Calculated properties

gas-phase reaction Ru(cyclo[CHCHCHCHN])(EtCp) + Si(OH)(NH2)3 → Ru(OSi(NH2)3)(EtCp) + cyclo[CHCHCHCHNH], second reactant: a molecular model of a silanol on nitride; surface modeled: silicon nitride; ωB97M-V//ωB97X-D3(BJ) (remark: not checked against measurements; the saddle lies below the separated products; another of the model's groups binds in the highest saddle, which may lie too low; part of the path wasn't followed, so the barrier may be higher); activation enthalpy at 298 K (from separated reactants, singlet path) 72.2 kJ/mol
CoSi2 [Fm-3m], 0.2 at.% excess Co; RPBE + dilute-defect thermodynamics (remark: the same calculation in r2SCAN missed its lab check on diffusion in compounds; a lower path may exist); effective activation energy at 300 °C of diffusion by the Co antisite-vacancy pair, formation plus migration 4.42 eV
single O-for-Ta substitution 0.8 Å under the terminating Si plane of TaSi2(10-12), O moves off-site on relaxation; rev-vdW-DF2 (remark: a host atom moved far off its site; metastable, as a structure with a displaced host atom lies lower); height of O above the clean surface's top atoms 0.33 Å; displacement of O from the lattice site 1.30 Å; distance from O to the nearest Si 1.70 Å; Bader charge of O -1.57 e; largest displacement of a host atom 1.33 Å
bare NiSi(010), in the setting Pnma, whose b is the shortest axis, Cl atom (in AlCl2; bonded to Al) of reacted AlMeCl2 (split into AlCl2 (on Ni and Si) and CH3 (on Si)), coverage 0.89 per nm²; PBEsol ΔSCF on r2SCAN+rVV10 geometries (remark: not checked against measurements; the thin slab distorts; the surface is metastable, as it has a lower form; other products may be lower); core-level Cl 2p3/2 binding-energy shift (relative to Cl bonded to Al in gaseous AlMeCl2, after adding the adsorbate-free surface's work function) -2.74 eV
AlN with dual cation substitution by Zn (8.33%) and Si (8.33%) in the layered-hexagonal (h-BN-type) phase, layers held planar, in-plane lattice fixed to that of wurtzite (0001) at -2% biaxial strain, one Al40Zn4Si4N48 special quasirandom structure; r2SCAN+rVV10 (remark: not checked against measurements); energy relative to the wurtzite film 611.2 meV per formula unit
rutile TiO2 supercell (8 formula units) with 1 Sn substituting for Ti, (110)-oriented film under 0% biaxial strain, space group C2/m, axes of the ideal rutile cell with a ≤ b, single domain, 0 K, constant strain; r2SCAN+rVV10 with PBEsol's Born charges and ε∞ (remark: this method missed its lab check; undoped rutile TiO2 comes out much too soft); permittivity between fields of ±1 MV/cm (normal to the film) 168; polarization induced by 1 MV/cm (normal to the film) 14.75 μC/cm²; energy density stored at 1 MV/cm (normal to the film) 6.50 J/cm³
isolated system of one neutral cobalt atom and one neutral tin atom, lowest-lying state found, unrestricted orbitals; scalar-relativistic CCSD(T) (remark: less sure, as one determinant describes the pair poorly; unlike r2SCAN's); net number of unpaired spins (1.2 Å apart) 3
short-circuited Pt(001)/PbZr0.5Ti0.5O3(001)/Pt(001) capacitor with a tetragonal P4mm film, 17 cation planes thick, ending in (Zr,Ti)O2, ordered alloy, fcc Pt strained to fit the film, abrupt single-domain model; r2SCAN+rVV10 (remark: not checked against measurements); out-of-plane zero-field polarization of the structure in the film's middle 82.4 μC/cm²; electric displacement field in the film's middle 81.7 μC/cm²; out-of-plane strain in the film's middle (relative to the bulk at the same in-plane lattice) -0.2 %; mean out-of-plane polar cation-anion offset in the bulk 0.42 Å
c-Si, vanadium in an interstitial position, charge 0, spin 5/2, about Td symmetry, nucleus: Si with 4 Si at 2.35 to 2.36 Å, 5.95 Å from the atom with the most spin, mean of 12 alike; HSE (remark: the ground state is unsure); net spin on the atom (in its Voronoi cell) 0.013 electrons; net s spin on the atom (in its PAW sphere) 0.002 electrons; net p spin on the atom (in its PAW sphere) 0.002 electrons
SiGe (F-43m) with Tl on 6.25% of the Si sites (1.5×10²¹ cm⁻³), ordered alloy, periodic array of neutral dopants, at the undoped r2SCAN lattice, no spin-orbit coupling; r²SCAN (remark: not checked against measurements); shift on doping of the lowest level into which the valence band edge splits -0.893 eV; spectral weight of the lowest level into which the valence band edge splits 15 %; shift on doping of the second-lowest level into which the valence band edge splits 0.320 eV; spectral weight of the second-lowest level into which the valence band edge splits 81 %
Cu2O(100) with 5.6 bridging OH per nm² (a model of copper's native oxide), reaction Ru(EtCp)2 → C14H17Ru* + H* (by C-H scission, and then H2O leaves to the gas; Ru(EtCp)2 = bis(ethylcyclopentadienyl)ruthenium) at a full inhibitor layer of bis(dimethylamino)dimethylsilane (bound by SiMe2(NMe2)2 + H* → SiC4H12N* + C2H7N; 1.4 per nm²), less one molecule per cell,, 1.43 nm² cell, gas at 10 Pa; transition-state theory on rev-vdW-DF2//r2SCAN+rVV10 (remark: not checked against measurements; with estimated vibrations); Arrhenius activation energy of the reaction from the adsorbed state (250 °C) 1.43 eV; log10 of the rate constant of the reaction from the adsorbed state in s⁻¹ (250 °C) -0.2; log10 of the reverse rate constant in s⁻¹ (250 °C) 11.1; log10 of the reaction probability per collision (250 °C) -9.4
ZrB2 [P6/mmm], W_i migration; optB86b-vdW on r2SCAN geometries (remark: not checked against measurements); energy of the true interstitial above the lowest form, where it takes a host atom's site 0.34 eV
gas-phase reaction Al(CH3)Br2 → AlBr + CH3Br; transition-state theory on PBE0-D3(BJ) with Lindemann falloff (remark: the same calculation in ωB97M-V missed its lab check on main-group rates); log10 of the rate constant in s⁻¹ (300 °C, in 100 Pa of N2) -22.5
L12 ScPd3 [Pm-3m], r2SCAN structure; r2SCAN+SOC + Boltzmann transport with a constant relaxation time (remark: the same calculation in r2SCAN missed its lab check on Hall coefficients for a constant mean free path); ordinary weak-field Hall coefficient at 295 K (negative if electron-like) 1.46 ×10⁻¹⁰ m³/C
the gas-phase dissociation SiH2(AsH3) → SiH(AsH3) + H; r2SCAN-D4//ωB97X-D3(BJ) (remark: not checked against measurements); bond dissociation energy at 0 K 3.06 eV
gaseous AlMe(O2CH), name: (formato)(methyl)aluminium; ωB97X-D3(BJ); Al-C distance (center to ligand) 1.960 Å; Al-O distance (center to ligand) 1.951 Å; C-Al-O angle 110 degrees; O-Al-O angle 68 degrees